Simulation summary

RhCo (C2/m), (100) surface, 4.2 Å film | MACE-MPA-0 (machine-learned potential) | specific surface energy 1.88 J m⁻²
orthorhombic BeZn$_2$S$_2$Se(010) surface (Imm2, orthorhombic), thickness t = 16.7 Å | PBE (remark: doubtful: it includes the strain energy of another functional's geometry) | specific surface energy 0.55 J m⁻²
rhombohedral PtCuAl$_4$(11-20) surface (R-3m, rhombohedral), thickness t = 8.2 Å | PET-MAD-S 1.6 (machine-learned potential) | specific surface energy 1.45 J m⁻²
IrSbS (Pmn21), (100) surface, 9.6 Å film | PET-MAD-S 1.6 (machine-learned potential) | specific surface energy 1.58 J m⁻²
Ni2CuZn (Fm-3m), (110) surface, 6.0 Å film | PET-OMat-S (machine-learned potential) | specific surface energy 1.75 J m⁻²
tetragonal LaIrGe$_3$(100) surface (I4mm, tetragonal), thickness t = 6.6 Å | r2SCAN | specific surface energy 1.07 J m⁻²
trigonal SiC$_2$ (silicon dicarbide) (P-3m1, trigonal), (11-20) face, thickness t = 4.4 Å | PBEsol | specific surface energy 1.96 J m⁻²
tetragonal WGeSi(110) surface (I4mm, tetragonal), thickness t = 4.6 Å | LDA (remark: doubtful: it includes the strain energy of another functional's geometry) | specific surface energy 2.23 J m⁻²
trigonal GdY$_2$N$_3$(11-20) surface (P-3m1, trigonal), thickness t = 3.4 Å | PBEsol | specific surface energy 1.66 J m⁻²
ZrTaC2 (R-3m), (11-20) surface, 6.4 Å film | PBE (remark: doubtful: it includes the strain energy of another functional's geometry) | specific surface energy 3.31 J m⁻²
cubic dititanium carbide(001) surface, thickness t = 4.3 Å | PBE | specific surface energy 1.87 J m⁻²
monoclinic Pt$_5$PdSi$_3$(100) surface (C2, monoclinic), thickness t = 6.1 Å | r2SCAN (remark: doubtful: it includes the strain energy of another functional's geometry) | specific surface energy 1.47 J m⁻²
cubic NiCu$_2$Al(110) surface (F-43m, cubic), thickness t = 8.1 Å | r2SCAN | specific surface energy 1.76 J m⁻²
Y2Ni2Al (Immm), (100) surface, 4.1 Å film | PET-OMat-S (machine-learned potential) | specific surface energy 1.26 J m⁻²
Cu2O (Pn-3m), (111) surface, 9.7 Å film | PBEsol | specific surface energy 0.91 J m⁻²
FeCoNi (Imm2), (010) surface, 5.3 Å film | PET-OMat-S (machine-learned potential) | specific surface energy 2.49 J m⁻²
orthorhombic Hf$_4$ZrN$_5$(010) surface (Immm, orthorhombic), thickness t = 9.1 Å | MACE-MPA-0 (machine-learned potential) | specific surface energy 1.37 J m⁻²
B3 aluminum arsenide(110) surface, thickness t = 14.1 Å | RPBE (remark: doubtful: it includes the strain energy of another functional's geometry) | specific surface energy 0.61 J m⁻²
rhombohedral CsCrS$_2$(11-20) surface (R-3m, rhombohedral), thickness t = 5.5 Å | PBEsol | specific surface energy 0.39 J m⁻²
rhombohedral MoSiC$_2$(11-20) surface (R3m, rhombohedral), thickness t = 7.8 Å | PBE | specific surface energy 1.82 J m⁻²
orthorhombic TiPdSi$_2$(100) surface (Pmn2$_1$, orthorhombic), thickness t = 3.9 Å | r2SCAN (remark: doubtful: it includes the strain energy of another functional's geometry) | specific surface energy 1.29 J m⁻²
wurtzite cadmium selenide(10-10) surface, thickness t = 11.2 Å | PBE+D4 | specific surface energy 0.39 J m⁻²
ScAlN2 (R-3m), (10-10) surface, 4.3 Å film | LDA | specific surface energy 3.10 J m⁻²
trigonal Zn$_2$SSe(11-20) surface (P3m1, trigonal), thickness t = 5.8 Å | PBEsol | specific surface energy 0.43 J m⁻²